We ran r²SCAN on HSE06 geometries on a fluorine–germanium defect pair (F_O–Ge_Al) in alpha-Al2O3 (charge -1, spin 1/2, about C1 symmetry, nucleus: O with 4 Al at 1.88 to 1.96 Å, 2.91 Å from the atom with the most spin) (remark: this charge is never the stable one) and found that its quadrupole coupling eQVzz/h of ¹⁷O is 2.54 MHz and its net spin on the atom (in its Voronoi cell) is 0.055 electrons.
We ran r²SCAN on HSE06 geometries on Mg on Hf's site next to W on Hf's site in HfZrO4 (space group Pc) (polar orthorhombic phase, Hf and Zr in alternate (001) planes, charge +1, spin 1/2, about C1 symmetry, nucleus: O with 1 Mg at 2.10 Å, 1 Hf at 2.28 Å and 1 Zr at 2.28 Å, with the most spin) and found that its quadrupole coupling eQVzz/h of ¹⁷O is -13.7 MHz and its net spin on the atom (in its Voronoi cell) is 0.811 electrons.